crystal	space group	case	theory	remark	highest zone-center phonon [cm-1]
CdHg3S3Se	Amm2	-	PET-MAD-S 1.6 (machine-learned potential)	without LO-TO splitting	275
K2I3BrF2	I4mm	-	PET-MAD-S 1.6 (machine-learned potential)	without LO-TO splitting	287
LiRhSbY	F-43m, #216	-	SevenNet-0 (machine-learned potential)	without LO-TO splitting	325
ordered In0.5Al0.5As	P3m1, #156	under biaxial strain of -3% in the (11-20) plane, other dimensions fixed	HSE06	without LO-TO splitting	378
Pt3AgGa2	P4/mmm	-	PBEsol	without LO-TO splitting	228
Co3Sb	Pm-3m, #221	-	PBEsol	without LO-TO splitting	282
CsI3In	R-3, #148	-	r2SCAN	without LO-TO splitting	111
XeF2	I4/mmm	at 4 GPa	MACE-MPA-0+D3(BJ) (machine-learned potential)	without LO-TO splitting	467